Simulation summary

| Compound | System | Method | Remark | Activation barrier from the adsorbed reactant [eV] |
|---|---|---|---|---|
| the reaction Ni(Me-amd)2* → Ni(CH3NC(CH3)NCH2)(Me-amd)* + H* on Al/Ni-terminated NiAl(110) precovered with 21.9 Ni per nm² | 1.64 nm² cell, Me-amd: N,N'-dimethylacetamidinate | RPBE//rev-vdW-DF2 | the surface itself rearranges; may include the slab's own magnetism; the program warned about an electronic state | 0.83 |